Calculated properties

1. Zr3CN2 (No. 2), P dopant on a C site (PC), 1 out of 4: GGA-PBE ΔE_sub 1.21 eV
2. Ti2CO (R-3m), (11-20) surface, 6.0 Å film: MACE-MPA-0 (machine-learned potential) surface energy per unit area 2.67 J m⁻²
3. ordered Mg0.5Cd0.5S0.5Te0.125Se0.375 (No. 44): PBE0@PBE calculated Eg 2.83 eV
4. ordered Zr0.5Ti0.5Si(100) surface (No. 31), 5.6 Å slab: GGA-PBEsol WF 3.94 eV
5. WNbSSe3 (No. 25), neutral W-on-Nb antisite defect (WNb) (next to 6 Se), periodic cell with 24 atoms: GFN1-xTB (tight binding) density of states N(E) averaged over approximately EF ± 0.4 eV 0.479 states/eV per atom
6. SnGe2SeTe2(11-20) surface (No. 156), 6.3 Å slab: PBE0@PBE VBM depth below vacuum 5.11 eV
7. AlGaInAs3 (No. 156), neutral Al-site vacancy (VAl), 24-atom supercell, elemental reference states: GGA-PBEsol E_f 3.44 eV
8. TiSTe, neutral Te-site vacancy (VTe) in a sheet, +3% in-plane biaxial strain, 36-atom supercell, referenced to the pure elements: AM05 (remark: doubtful: it includes the strain energy of another functional's geometry) E_f 1.64 eV
9. ordered Ba0.5Sr0.5F2(100) surface (No. 129), 8.4 Å slab: r2SCAN meta-GGA surface energy per unit area 0.54 J m⁻²
10. ordered Ge1.5Si1.5N4 (No. 6), O dopant on a N site (ON) (site 4 of 8), O doping level: 12.5%: GGA-PBE net magnetic moment of the simulation cell (spin only) 1 μB, largest on-site spin moment 0.146 μB
11. AlCsO2 (No. 227), neutral Cs-site vacancy (VCs), periodic cell with 32 atoms: GGA-PBE (remark: doubtful: the moment doesn't fit the electron count, so bands are partly filled on this k-mesh) net magnetic moment of the simulation cell (spin only) 0.726 μB, largest on-site spin moment 0.079 μB
12. Ni4MgS6(0001) surface (No. 148), 10.7 Å slab: DFT-LDA (remark: doubtful: it includes the strain energy of another functional's geometry) surface energy per unit area 1.17 J m⁻²
13. fcc Ni, Ru at a substitutional site (RuNi), 1 out of 27: GGA-PBE density of states N(E) averaged over approximately EF ± 0.4 eV 1.512 states/eV per atom, spin polarization near EF -59.14 %, largest on-site spin moment 1.105 μB
14. SnPb3TeS3 (No. 123): GGA-PBE volumetric mass density 6.981 g/cc, nearest-neighbor distance averaged over all atoms 3.010 Å, cell parameter a 4.324 Å, lattice constant c 12.27 Å, mean separation ⟨d⟩ between sulfur and its 6 closest neighbors 3.047 Å, mean separation ⟨d⟩ between tellurium and its 6 closest neighbors 3.106 Å
15. Cd2HgSeTe2 (No. 119): MACE-MPA-0 (machine-learned potential) atomic volume 34.6 Å^3/atom
16. AlSrSi (No. 187), neutral Al-on-Si antisite defect (AlSi), 24-atom supercell, elemental reference states: PET-OMat-S (machine-learned potential) E_f 0.52 eV